DFT results

| compound | space group | theory | result |
|---|---|---|---|
| RhAlF6 | #148 | r²SCAN | minimum Al–F interatomic distance 1.81 Å; minimum Rh–F interatomic distance 1.98 Å |
| BiPd4SrAs2 | #123 | r²SCAN | minimum Pd–As interatomic distance 2.52 Å; minimum Pd–Bi interatomic distance 2.78 Å; minimum Sr–Pd interatomic distance 3.31 Å |
| Ba2Sb | #63 | r²SCAN+rVV10 | minimum Ba–Sb interatomic distance 3.51 Å |
| ScCo4Al8 | I4/mmm | r²SCAN | minimum Co–Al interatomic distance 2.47 Å; minimum Sc–Al interatomic distance 2.86 Å |
| Ga2MnV3C2 | #156 | r²SCAN | minimum Mn–C interatomic distance 2.00 Å; minimum V–C interatomic distance 2.00 Å; minimum Mn–Ga interatomic distance 2.67 Å; minimum V–Ga interatomic distance 2.68 Å |
| PtCuBa2O6 | #164 | r²SCAN | minimum Cu–O interatomic distance 1.97 Å; minimum Pt–O interatomic distance 2.00 Å; minimum Ba–O interatomic distance 2.85 Å |
| AuPd4Sc | #65 | r²SCAN | minimum Pd–Au interatomic distance 2.78 Å; Pd–Pd nearest-neighbor distance 2.78 Å; minimum Sc–Pd interatomic distance 2.78 Å |
| BaAs | #187 | r²SCAN+rVV10 | As–As nearest-neighbor distance 2.61 Å; minimum Ba–As interatomic distance 3.25 Å |
| Zn5Rh2Sr5 | #12 | r²SCAN | minimum Rh–Zn interatomic distance 2.48 Å; Zn–Zn nearest-neighbor distance 3.02 Å; minimum Sr–Rh interatomic distance 3.17 Å; minimum Sr–Zn interatomic distance 3.18 Å |
| RhMn | #65 | r²SCAN | minimum Mn–Rh interatomic distance 2.63 Å |
| Mg5FeRh6 | Immm | r²SCAN | minimum Fe–Rh interatomic distance 2.59 Å; minimum Mg–Rh interatomic distance 2.63 Å |
| C11H14N4O9Zn | #2 | r²SCAN+rVV10 | minimum Zn–O interatomic distance 1.95 Å |
| Mg2RhTe | Cmcm | r²SCAN | minimum Rh–Te interatomic distance 2.66 Å; minimum Mg–Rh interatomic distance 2.68 Å |
| NiNbS2 | #14 | r²SCAN+rVV10 | minimum Ni–S interatomic distance 2.26 Å; minimum Nb–S interatomic distance 2.42 Å |
| Bi2CoLa5 | #55 | r²SCAN+rVV10 | minimum La–Co interatomic distance 2.47 Å; minimum La–Bi interatomic distance 3.38 Å |
| NpKN2 | #12 | r²SCAN | minimum Np–N interatomic distance 1.97 Å; minimum K–N interatomic distance 2.91 Å |
| Rh5HfMg2B2 | #127 | r²SCAN | minimum Rh–B interatomic distance 2.16 Å; minimum Hf–Rh interatomic distance 2.68 Å; minimum Mg–B interatomic distance 2.72 Å |
| Ni9TiSb2 | #123 | r²SCAN | Ni–Ni nearest-neighbor distance 2.52 Å; minimum Ti–Ni interatomic distance 2.52 Å; minimum Ni–Sb interatomic distance 2.59 Å |
| Ga2InRh | #63 | r²SCAN | minimum Rh–Ga interatomic distance 2.59 Å; minimum Rh–In interatomic distance 2.64 Å |
| CdPbSrO2Cl2 | #8 | r²SCAN | minimum Cd–O interatomic distance 2.07 Å; minimum Pb–O interatomic distance 2.27 Å; minimum Sr–O interatomic distance 2.43 Å; minimum Cd–Cl interatomic distance 2.81 Å |
| CrRh3Pt2 | Cmmm | r²SCAN | minimum Cr–Rh interatomic distance 2.63 Å; minimum Rh–Pt interatomic distance 2.67 Å; Pt–Pt nearest-neighbor distance 2.69 Å |
| Ta2Zn4O9 | #60 | r²SCAN | minimum Ta–O interatomic distance 1.85 Å; minimum Zn–O interatomic distance 1.98 Å |
| GaPt2Sc2 | #71 | r²SCAN | minimum Pt–Ga interatomic distance 2.57 Å; minimum Sc–Pt interatomic distance 2.76 Å |
| HfLi2Rb2S4 | #12 | r²SCAN | minimum Li–S interatomic distance 2.35 Å; minimum Hf–S interatomic distance 2.56 Å; minimum Rb–S interatomic distance 3.37 Å |